First-principles data

compound; space group; method; result
Pd5LaCaGe2; P4/mmm, No. 123; r2SCAN meta-GGA; "mean Bader basin volume (Ca) 13.7 Å³; mean Bader basin volume (La) 18.6 Å³; mean Bader basin volume (Pd) 19.8 Å³; mean Bader basin volume (Ge) 18.4 Å³"
Ni6ScSi6; P6/mmm, No. 191; r2SCAN meta-GGA; "mean Bader basin volume (Sc) 10.0 Å³; mean Bader basin volume (Ni) 11.4 Å³; mean Bader basin volume (Si) 13.0 Å³"
FeLa2BaS5; I4/mcm, No. 140; r2SCAN meta-GGA; "mean Bader basin volume (Ba) 26.4 Å³; mean Bader basin volume (La) 20.4 Å³; mean Bader basin volume (Fe) 12.4 Å³; mean Bader basin volume (S) 27.5 Å³"
IrNi2CoLa8; P2/m, No. 10; r2SCAN meta-GGA; "mean Bader basin volume (La) 30.4 Å³; mean Bader basin volume (Co) 28.0 Å³; mean Bader basin volume (Ni) 31.0 Å³; mean Bader basin volume (Ir) 37.9 Å³"
C10H9ClN4OS; P-1, No. 2; r²SCAN+rVV10; "mean Bader basin volume (C) 9.2 Å³; mean Bader basin volume (H) 5.1 Å³; mean Bader basin volume (O) 17.4 Å³; mean Bader basin volume (N) 12.8 Å³; mean Bader basin volume (S) 31.6 Å³; mean Bader basin volume (Cl) 29.2 Å³"
AlNi12Ti3; P4/mmm, No. 123; r2SCAN meta-GGA; "mean Bader basin volume (Ti) 8.8 Å³; mean Bader basin volume (Ni) 12.4 Å³; mean Bader basin volume (Al) 5.2 Å³"
In6Mn6Sc; Immm, No. 71; r2SCAN meta-GGA; "mean Bader basin volume (Sc) 13.7 Å³; mean Bader basin volume (Mn) 15.3 Å³; mean Bader basin volume (In) 24.6 Å³"
C15H13ClN4O4; P-1, No. 2; r²SCAN+rVV10; "mean Bader basin volume (C) 10.1 Å³; mean Bader basin volume (H) 5.6 Å³; mean Bader basin volume (O) 16.9 Å³; mean Bader basin volume (N) 15.7 Å³; mean Bader basin volume (Cl) 5.5 Å³"
Nb3Y2Ge4; Pnma, No. 62; r2SCAN meta-GGA; "mean Bader basin volume (Y) 15.2 Å³; mean Bader basin volume (Nb) 16.8 Å³; mean Bader basin volume (Ge) 22.3 Å³"
RhLaF7; P2_1/c, No. 14; r2SCAN meta-GGA; "mean Bader basin volume (La) 17.8 Å³; mean Bader basin volume (Rh) 10.5 Å³; mean Bader basin volume (F) 15.1 Å³"
InHgTeI; P3m1, No. 156; r²SCAN+rVV10; "mean Bader basin volume (Hg) 32.7 Å³; mean Bader basin volume (In) 25.3 Å³; mean Bader basin volume (Te) 43.7 Å³; mean Bader basin volume (I) 44.0 Å³"
In2AuCuPd2Zr2; P-4m2, No. 115; r2SCAN meta-GGA; "mean Bader basin volume (Zr) 14.0 Å³; mean Bader basin volume (Pd) 20.3 Å³; mean Bader basin volume (Cu) 16.0 Å³; mean Bader basin volume (Au) 22.3 Å³; mean Bader basin volume (In) 18.0 Å³"
Cd3YCs2F12; R-3m, No. 166; r2SCAN meta-GGA; "mean Bader basin volume (Cs) 42.5 Å³; mean Bader basin volume (Y) 12.4 Å³; mean Bader basin volume (Cd) 13.6 Å³; mean Bader basin volume (F) 17.6 Å³"
Ag2ScSr; P4/mmm, No. 123; r2SCAN meta-GGA; "mean Bader basin volume (Sr) 20.9 Å³; mean Bader basin volume (Sc) 12.7 Å³; mean Bader basin volume (Ag) 31.6 Å³"
AgPt4Fe; P4/mmm, No. 123; r2SCAN meta-GGA; "mean Bader basin volume (Fe) 9.7 Å³; mean Bader basin volume (Pt) 16.6 Å³; mean Bader basin volume (Ag) 14.5 Å³"
Ag4RaS3; Cmcm, No. 63; r2SCAN meta-GGA; "mean Bader basin volume (Ag) 18.9 Å³; mean Bader basin volume (Ra) 30.6 Å³; mean Bader basin volume (S) 25.2 Å³"
C13H11Cl2NO4; P-1, No. 2; r²SCAN+rVV10; "mean Bader basin volume (C) 9.1 Å³; mean Bader basin volume (H) 5.4 Å³; mean Bader basin volume (O) 16.6 Å³; mean Bader basin volume (N) 12.8 Å³; mean Bader basin volume (Cl) 28.1 Å³"
Y5Ca3; P4/mmm, No. 123; r2SCAN meta-GGA; "mean Bader basin volume (Ca) 32.5 Å³; mean Bader basin volume (Y) 38.2 Å³"
Hg3Se2F2; I213; r2SCAN meta-GGA; "mean Bader basin volume (Hg) 23.2 Å³; mean Bader basin volume (Se) 25.0 Å³; mean Bader basin volume (F) 15.5 Å³"
LiHCO3; P-1; r²SCAN+rVV10; "mean Bader basin volume (Li) 3.1 Å³; mean Bader basin volume (H) 1.3 Å³; mean Bader basin volume (C) 3.0 Å³; mean Bader basin volume (O) 16.1 Å³"
Al9CuSc2; P4/mmm, No. 123; r2SCAN meta-GGA; "mean Bader basin volume (Sc) 11.5 Å³; mean Bader basin volume (Cu) 16.9 Å³; mean Bader basin volume (Al) 17.3 Å³"
Be2Eu2SiO7; P-42_1m, No. 113; r2SCAN meta-GGA; "mean Bader basin volume (Eu) 14.8 Å³; mean Bader basin volume (Be) 1.4 Å³; mean Bader basin volume (Si) 2.7 Å³; mean Bader basin volume (O) 13.8 Å³"
Cd3K2Te4; Pnma, No. 62; r²SCAN+rVV10; "mean Bader basin volume (K) 23.4 Å³; mean Bader basin volume (Cd) 23.6 Å³; mean Bader basin volume (Te) 48.5 Å³"
AlNbHf10Sb4; I422, No. 97; r2SCAN meta-GGA; "mean Bader basin volume (Hf) 17.9 Å³; mean Bader basin volume (Nb) 23.8 Å³; mean Bader basin volume (Al) 20.2 Å³; mean Bader basin volume (Sb) 29.4 Å³"